Computed values

compound; space group; system; experimental value; method; remark; result
MnPt; #123; +3% axial strain in the [001] direction; unstrained MnPt (tetragonal, P4/mmm): ordered moment 4.3 μB (for Mn, 290 K); DFT (PBEsol); doubtful: the run may have ended in a false, metastable or unconverged electronic or spin state; "density of states within about 0.4 eV of the Fermi level 0.608 states/eV per atom; largest spin moment on one atom 3.438 μB; energy relative to the unstrained cell 7.276 meV/atom; uniaxial stress, positive in tension 5.996 GPa"
LaIr3; R-3m; +1% uniaxial strain along [1-100]; -; vdW-DF-cx; doubtful: the cells may differ in a second way, such as a distortion that only some of them made, so their differences needn't come from the stated change; density of states within about 0.4 eV of the Fermi level 0.889 states/eV per atom
MoSnS4; #11; (001) biaxial strain, ε = -0.5%; -; vdW-DF-C09; -; density of states within about 0.4 eV of the Fermi level 0.256 states/eV per atom
MoZrHfN3; #156; (0001) biaxial strain, ε = +2.4%; -; DFT-LDA; -; "density of states within about 0.4 eV of the Fermi level 0.423 states/eV per atom; energy relative to the unstrained cell 19.95 meV/atom; mean in-plane stress, positive in tension 12.31 GPa"
ReMo3S5Se3; #6; (001) biaxial strain, ε = -0.75%; -; DFT (PBE); doubtful: the cell may not be fully relaxed; density of states within about 0.4 eV of the Fermi level 0.275 states/eV per atom
Zr4SSe6Te; P3m1; -1% biaxial strain in the (0001) plane; -; PBE+D3(BJ); -; "density of states within about 0.4 eV of the Fermi level 0.193 states/eV per atom; energy relative to the unstrained cell 1.934 meV/atom; mean in-plane stress, positive in tension -1.295 GPa"
Hf2Sb2TeSe; P21/m; at 3 GPa; -; AM05; -; density of states within about 0.4 eV of the Fermi level 0.445 states/eV per atom
VZrTi2Se8; #164; -; -; rVV10; -; "density of states within about 0.4 eV of the Fermi level 0.434 states/eV per atom; spin polarisation near the Fermi level 35.51 %; largest spin moment on one atom 1.185 μB"